First-principles data

formula  symmetry  case  theory  αL(300 K) from MD with a universal MLIP [ppm/K]
half-Heusler TiFeSb  -  temperature: 1600  PET-OMat, by classical dynamics at 300 K  9.4
Zn5SeS4  I-4m2  temperature: 1200  PET-MAD, by classical dynamics at 300 K  9.2
ordered Sr₀.₅Ca₀.₅P  P-62m, No. 189  temperature: 1200  PET-MAD, by classical dynamics at 300 K  14.0